DFT results

Calculations on anti-Ruddlesden–Popper Ba4As2O (space group I4/mmm) with an independent-particle absorption spectrum (r2SCAN, shifted to r2SCAN+rVV10's gap) yield a theoretical energy of the absorption threshold above the fundamental gap of 0.05 eV.
Calculations on Ba3MoO6 (space group Fm-3m) (gap: HSE06, wavelength: 589, thickness: 500) with an independent-particle absorption spectrum (r2SCAN, shifted to HSE06's gap) yield a theoretical energy of the absorption threshold above the fundamental gap of 0.28 eV, a real refractive index (589 nm) of 2.19 and a birefringence Δn at 589 nm of 0.000.
Calculations on IrReAs2Te2 (space group P2_1) (gap: HSE06, wavelength: 589, thickness: 500) with an independent-particle absorption spectrum (r2SCAN+rVV10, shifted to HSE06's gap) yield a theoretical energy of the absorption threshold above the fundamental gap of 0.33 eV, a real refractive index (589 nm) of 5.01 and a birefringence Δn at 589 nm of 0.779.
Calculations on CsHgScSe3 (space group Cmcm) (gap: own, wavelength: 2000, thickness: 500) with r2SCAN+rVV10 yield a theoretical energy of the absorption threshold above the fundamental gap of 0.12 eV, a theoretical Kane energy parameter of the lowest vertical band-to-band transition of 0.33 eV, a polarization anisotropy of the absorption onset of 0.40 eV, an absorption coefficient at 2000 nm of 0.00 per μm, a maximum theoretical power conversion efficiency (PCE) of a solar absorber layer 500 nm thick of 24.1 % and a real refractive index (2000 nm) of 2.70.
Calculations on SnO (space group Cmcm) (gap: HSE06, wavelength: 589, thickness: 500) with an independent-particle absorption spectrum (r2SCAN+rVV10, shifted to HSE06's gap) yield a theoretical energy of the absorption threshold above the fundamental gap of 0.59 eV, an absorption coefficient at 589 nm of 0.00 per μm, a maximum theoretical power conversion efficiency (PCE) of a solar absorber layer 500 nm thick of 8.4 %, a real refractive index (589 nm) of 2.36 and a birefringence Δn at 589 nm of 0.217. Experiment gives SnO (P4/nmm) a refractive index of 2.78 (at 589 nm).
With r²SCAN, we obtain for Na2NiTe2 (space group Cmc2_1) (gap: own, wavelength: 2000, thickness: 500) a theoretical energy of the absorption threshold above the fundamental gap of 0.43 eV, a theoretical Kane energy parameter of the lowest vertical band-to-band transition of 0.10 eV, a polarization anisotropy of the absorption onset of 0.07 eV, an absorption coefficient at 2000 nm of 0.00 per μm and a maximum theoretical power conversion efficiency (PCE) of a solar absorber layer 500 nm thick of 13.4 %.
With an independent-particle absorption spectrum (r2SCAN, shifted to HSE06's gap), we obtain for Cu2ZnGeSe4 (space group I-4) (gap: HSE06, wavelength: 954, thickness: 500) a theoretical energy of the absorption threshold above the fundamental gap of 0.07 eV, a polarization anisotropy of the absorption onset of 0.08 eV, an absorption coefficient at 954 nm of 3.51 per μm and a maximum theoretical power conversion efficiency (PCE) of a solar absorber layer 500 nm thick of 30.5 %.
Calculations on GaSbO4 (space group P2_12_12) (gap: HSE06, wavelength: 532, thickness: 500) with an independent-particle absorption spectrum (r2SCAN, shifted to HSE06's gap) yield a theoretical energy of the absorption threshold above the fundamental gap of 0.13 eV, a polarization anisotropy of the absorption onset of 0.58 eV, an absorption coefficient at 532 nm of 0.00 per μm, a maximum theoretical power conversion efficiency (PCE) of a solar absorber layer 500 nm thick of 1.4 %, a real refractive index (532 nm) of 2.01 and a birefringence Δn at 532 nm of 0.034.
With an independent-particle absorption spectrum (r2SCAN, shifted to r2SCAN+rVV10's gap), we obtain for Ba2PoO4 (space group I4/mmm) a theoretical energy of the absorption threshold above the fundamental gap of 0.03 eV.
Calculations on CsNb2HO5 (space group Pna21) (gap: HSE06, wavelength: 589, thickness: 500) with an independent-particle absorption spectrum (r2SCAN, shifted to HSE06's gap) yield a theoretical energy of the absorption threshold above the fundamental gap of 0.21 eV, a real refractive index (589 nm) of 2.19 and a birefringence Δn at 589 nm of 0.052.
With an independent-particle absorption spectrum (r2SCAN+rVV10, shifted to HSE06's gap), we obtain for Tl2TiF6 (space group P-3m1) (gap: HSE06, wavelength: 225, thickness: 500) a theoretical energy of the absorption threshold above the fundamental gap of 0.13 eV, a polarization anisotropy of the absorption onset of 0.02 eV, an absorption coefficient at 225 nm of 13.77 per μm, a maximum theoretical power conversion efficiency (PCE) of a solar absorber layer 500 nm thick of 0.0 %, a real refractive index (225 nm) of 1.89 and a birefringence Δn at 225 nm of 0.272.
Calculations on BaAl2Se4 (space group Cccm) (gap: G0W0, wavelength: 230, thickness: 500) with an independent-particle absorption spectrum (r2SCAN, shifted to G0W0's gap) yield a theoretical energy of the absorption threshold above the fundamental gap of 0.31 eV, a real refractive index (230 nm) of 3.01 and a birefringence Δn at 230 nm of 0.208.
Calculations on RbTaO2Cl2 (space group P4/mmm) (gap: HSE06, wavelength: 589, thickness: 500) with an independent-particle absorption spectrum (r2SCAN+rVV10, shifted to HSE06's gap) yield a theoretical energy of the absorption threshold above the fundamental gap of 1.10 eV, a polarization anisotropy of the absorption onset of 0.44 eV, an absorption coefficient at 589 nm of 0.00 per μm, a maximum theoretical power conversion efficiency (PCE) of a solar absorber layer 500 nm thick of 0.0 %, a real refractive index (589 nm) of 1.96 and a birefringence Δn at 589 nm of 0.112.
Calculations on Ba3LuSb2O9 (space group Immm) (gap: G0W0, wavelength: 311, thickness: 500) with an independent-particle absorption spectrum (r2SCAN, shifted to G0W0's gap) yield a theoretical energy of the absorption threshold above the fundamental gap of 0.14 eV, a real refractive index (311 nm) of 2.37 and a birefringence Δn at 311 nm of 0.468.
Calculations on Na2TiO3 (space group P21/c) (gap: G0W0, wavelength: 278, thickness: 500) with an independent-particle absorption spectrum (r2SCAN+rVV10, shifted to G0W0's gap) yield a theoretical energy of the absorption threshold above the fundamental gap of 0.02 eV, a real refractive index (278 nm) of 1.86 and a birefringence Δn at 278 nm of 0.133.
Calculations on B3AsSe3S3 (space group Pa-3) (gap: HSE06, wavelength: 589, thickness: 500) with an independent-particle absorption spectrum (r2SCAN, shifted to HSE06's gap) yield a theoretical energy of the absorption threshold above the fundamental gap of 0.26 eV, a real refractive index (589 nm) of 2.27 and a birefringence Δn at 589 nm of 0.000.
With an independent-particle absorption spectrum (r2SCAN+rVV10, shifted to HSE06's gap), we obtain for KNbO2F2 (space group P2_1/m) (gap: HSE06, wavelength: 589, thickness: 500) a theoretical energy of the absorption threshold above the fundamental gap of 0.24 eV, a polarization anisotropy of the absorption onset of 0.51 eV, an absorption coefficient at 589 nm of 0.00 per μm, a maximum theoretical power conversion efficiency (PCE) of a solar absorber layer 500 nm thick of 0.0 %, a real refractive index (589 nm) of 1.73 and a birefringence Δn at 589 nm of 0.206.
Calculations on AsPSe3 (space group P3) (gap: HSE06, wavelength: 589, thickness: 50) with an independent-particle absorption spectrum (r2SCAN, shifted to HSE06's gap) yield a theoretical energy of the absorption threshold above the fundamental gap of 0.13 eV, a real refractive index (589 nm) of 4.05 and a birefringence Δn at 589 nm of 1.017.
With an independent-particle absorption spectrum (r2SCAN, shifted to G0W0's gap), we obtain for KTaMoO6 (space group R3m) (gap: G0W0, wavelength: 285, thickness: 500) a theoretical energy of the absorption threshold above the fundamental gap of 0.23 eV, a real refractive index (285 nm) of 3.42 and a birefringence Δn at 285 nm of 0.222.
With an independent-particle absorption spectrum (r2SCAN+rVV10, shifted to HSE06's gap), we obtain for LiSbTe2 (space group R-3m) (gap: HSE06, wavelength: 589, thickness: 500) a theoretical energy of the absorption threshold above the fundamental gap of 0.27 eV, a polarization anisotropy of the absorption onset of 0.15 eV, an absorption coefficient at 589 nm of 29.62 per μm, a maximum theoretical power conversion efficiency (PCE) of a solar absorber layer 500 nm thick of 26.6 %, a real refractive index (589 nm) of 5.71 and a birefringence Δn at 589 nm of 0.426.
Calculations on NaZn3GaO5 (space group P1) (gap: HSE06, wavelength: 589, thickness: 500) with an independent-particle absorption spectrum (r2SCAN, shifted to HSE06's gap) yield a theoretical energy of the absorption threshold above the fundamental gap of 0.03 eV, a polarization anisotropy of the absorption onset of 0.07 eV, an absorption coefficient at 589 nm of 0.00 per μm, a maximum theoretical power conversion efficiency (PCE) of a solar absorber layer 500 nm thick of 3.1 %, a real refractive index (589 nm) of 1.89 and a birefringence Δn at 589 nm of 0.005.
Calculations on RbLi2Sb (space group Pmmn) (gap: own, wavelength: 589, thickness: 500) with r²SCAN yield a theoretical energy of the absorption threshold above the fundamental gap of 0.54 eV, a theoretical Kane energy parameter of the lowest vertical band-to-band transition of 0.62 eV, a polarization anisotropy of the absorption onset of 0.36 eV, an absorption coefficient at 589 nm of 2.65 per μm and a maximum theoretical power conversion efficiency (PCE) of a solar absorber layer 500 nm thick of 20.5 %.
Calculations on AlSF (space group P-6m2) (gap: HSE06, wavelength: 589, thickness: 500) with an independent-particle absorption spectrum (PBE, shifted to HSE06's gap) yield a theoretical energy of the absorption threshold above the fundamental gap of 1.32 eV, a polarization anisotropy of the absorption onset of 0.64 eV, an absorption coefficient at 589 nm of 0.00 per μm, a maximum theoretical power conversion efficiency (PCE) of a solar absorber layer 500 nm thick of 0.5 % and a ν_d of 30.3.
Calculations on BCN (space group Amm2) (gap: HSE06, wavelength: 589, thickness: 500) with an independent-particle absorption spectrum (r2SCAN, shifted to HSE06's gap) yield a theoretical energy of the absorption threshold above the fundamental gap of 0.00 eV, a polarization anisotropy of the absorption onset of 0.12 eV and a maximum theoretical power conversion efficiency (PCE) of a solar absorber layer 500 nm thick of 32.4 %.